DFT results

## tungsten phosphide WP [P6₃/mmc], starting model isostructural with NiAs
optB88-vdW results
average DOS within approximately ±0.2 eV of the Fermi level: 0.400 states/eV per atom
mean Fermi velocity ⟨v_F⟩: 6.516 10⁵ m/s
structural energy difference relative to the Pnma form: 41.72 meV atom⁻¹

## intermetallic Ti₃Mo₅ [P4̄m2]
GGA-PBEsol results
average DOS within approximately ±0.2 eV of the Fermi level: 1.163 states/eV per atom
VRH shear modulus G: 53.62 GPa
VRH-averaged elastic modulus E: 148.2 GPa
elastic constant C11: 285.7 GPa
elastic constant C12: 196.0 GPa
elastic constant C13: 151.9 GPa

## aluminum boride AlB₂ [P6/mmm], uniaxial strain ∥ [112̄0]: +2.4%
HSE results
average DOS within approximately ±0.2 eV of the Fermi level: 0.107 states/eV per atom
energy difference ΔE with respect to the unstrained lattice: 8.008 meV atom⁻¹
applied uniaxial stress (σ > 0 for tension): 12.53 GPa

## intermetallic VRh [Cmmm]
LDA results
average DOS within approximately ±0.2 eV of the Fermi level: 0.811 states/eV per atom
mean Fermi velocity ⟨v_F⟩: 2.839 10⁵ m/s

## titanium selenide Ti₃Se [R3̄c]
HSE results
average DOS within approximately ±0.2 eV of the Fermi level: 0.685 states/eV per atom

## intermetallic Mg₂AgAl [P6₃/mmc]
GGA-PBEsol results
average DOS within approximately ±0.2 eV of the Fermi level: 0.268 states/eV per atom
VRH shear modulus G: 36.04 GPa
VRH-averaged elastic modulus E: 91.19 GPa
elastic constant C11: 140.6 GPa
elastic constant C12: 56.65 GPa
elastic constant C13: 20.30 GPa

## intermetallic MgScPtAg [F4̄3m]
M06-SX results
average DOS within approximately ±0.2 eV of the Fermi level: 0.419 states/eV per atom
mean Fermi velocity ⟨v_F⟩: 8.201 10⁵ m/s

## intermetallic Hf₄RhZn [P4/mmm], +2% isotropic strain within the (001) plane
optB86b-vdW results
average DOS within approximately ±0.2 eV of the Fermi level: 0.618 states/eV per atom
energy difference ΔE with respect to the unstrained lattice: 7.954 meV atom⁻¹
avg. in-plane stress (+ = tension): 3.572 GPa

## intermetallic Ca₄Cu [Pm3̄m]
HSE results
average DOS within approximately ±0.2 eV of the Fermi level: 0.823 states/eV per atom

## GaAlAsBi [R3m]
LAK results
average DOS within approximately ±0.2 eV of the Fermi level: 0.034 states/eV per atom

## D03 GaFe₃, under 2 GPa pressure
HISS results
average DOS within approximately ±0.2 eV of the Fermi level: 0.260 states/eV per atom
spin polarization near the Fermi level: -22.55 %
maximum site-projected spin moment: 3.285 Bohr magnetons
measured: GaFe3 (Fm-3m) at ambient pressure: ordered moment 1.5 μB (for Fe, 298 K, site A)

## calcium palladium aluminum silicide CaPdAlSi₂ [I4̄m2]
MS0 results
average DOS within approximately ±0.2 eV of the Fermi level: 0.214 states/eV per atom

## intermetallic PtAuBi₃ [P2₁/m]
GAM results
remark: doubtful: it relaxed to a cell whose proportions differ from the given one's by over 8%
average DOS within approximately ±0.2 eV of the Fermi level: 0.449 states/eV per atom

## ZrHfCO [P4/mmm]
SCAN results
average DOS within approximately ±0.2 eV of the Fermi level: 0.345 states/eV per atom
mean Fermi velocity ⟨v_F⟩: 7.794 10⁵ m/s

## calcium gallium silicide Ca₂GaSi₃ [Pmm2]
HSE results
average DOS within approximately ±0.2 eV of the Fermi level: 0.342 states/eV per atom

## Pt [I4/mmm]
HSE12 results
average DOS within approximately ±0.2 eV of the Fermi level: 0.707 states/eV per atom
mean Fermi velocity ⟨v_F⟩: 10.67 10⁵ m/s

## MgCo2Al3 [P4/mmm], on the lattice of MgRu2Al3
SCAN results
average DOS within approximately ±0.2 eV of the Fermi level: 0.306 states/eV per atom
spin polarization near the Fermi level: 14.49 %
maximum site-projected spin moment: 0.887 Bohr magnetons

## hexagonal Sb2Te [P-3m1], -0.75% biaxial strain in the (10-10) plane
HSE06+D3(BJ) results
average DOS within approximately ±0.2 eV of the Fermi level: 0.076 states/eV per atom
energy difference ΔE with respect to the unstrained lattice: 0.782 meV atom⁻¹
avg. in-plane stress (+ = tension): -0.563 GPa

## intermetallic SrMgAg₅ [I4̄m2]
r²SCAN results
remark: doubtful
average DOS within approximately ±0.2 eV of the Fermi level: 0.389 states/eV per atom

## ordered HgS₀.₅Se₀.₅ [I4₁/amd], under 2 GPa pressure
v2-sregTM results
average DOS within approximately ±0.2 eV of the Fermi level: 0.452 states/eV per atom

## GeHf₂SiSb₂ [P4̄m2], at the lattice parameters of GeNb₂SiSb₂
WC results
average DOS within approximately ±0.2 eV of the Fermi level: 0.311 states/eV per atom

## intermetallic Ca₃ZnAl₃Ga₂ [P6̄2m]
LDA results
average DOS within approximately ±0.2 eV of the Fermi level: 0.415 states/eV per atom

## MoOBr₂I₂ [C2/m]
LAK results
average DOS within approximately ±0.2 eV of the Fermi level: 0.284 states/eV per atom

## intermetallic TaRu₃Co₂ [P6̄m2]
AM05 results
average DOS within approximately ±0.2 eV of the Fermi level: 1.153 states/eV per atom
spin polarization near the Fermi level: 10.88 %
maximum site-projected spin moment: 0.944 Bohr magnetons

## hafnium vanadium carbide Hf₂VC [P6₃/mmc]
r²SCAN results
average DOS within approximately ±0.2 eV of the Fermi level: 0.792 states/eV per atom
spin polarization near the Fermi level: 21.99 %
maximum site-projected spin moment: 1.852 Bohr magnetons

## intermetallic MgLaCu₂ [P6₃/mmc]
r²SCAN results
remark: doubtful: it relaxed to a cell whose proportions differ from the given one's by over 8%
average DOS within approximately ±0.2 eV of the Fermi level: 0.719 states/eV per atom

## CoAsTe [Pmn21]
HSE results
average DOS within approximately ±0.2 eV of the Fermi level: 0.073 states/eV per atom

## GaTa₄SiN₂ [P6̄m2]
MS2 results
average DOS within approximately ±0.2 eV of the Fermi level: 0.378 states/eV per atom

## intermetallic Ti₄CdAg [P4/mmm]
GGA-PBEsol results
average DOS within approximately ±0.2 eV of the Fermi level: 0.766 states/eV per atom
VRH shear modulus G: 44.33 GPa
VRH-averaged elastic modulus E: 117.4 GPa
elastic constant C11: 204.3 GPa
elastic constant C12: 34.00 GPa
elastic constant C13: 91.04 GPa

## V3Mo5 [P4/mmm], -1.5% biaxial strain in the (001) plane, other dimensions held
SG4 results
average DOS within approximately ±0.2 eV of the Fermi level: 0.550 states/eV per atom
energy difference ΔE with respect to the unstrained lattice: 12.64 meV atom⁻¹
avg. in-plane stress (+ = tension): -9.651 GPa

## intermetallic InLaYAl [F4̄3m]
HSE results
average DOS within approximately ±0.2 eV of the Fermi level: 0.344 states/eV per atom
mean Fermi velocity ⟨v_F⟩: 5.642 10⁵ m/s

## ZnNi2Ga [Fm-3m]
AM05 results
average DOS within approximately ±0.2 eV of the Fermi level: 0.537 states/eV per atom
mean Fermi velocity ⟨v_F⟩: 5.947 10⁵ m/s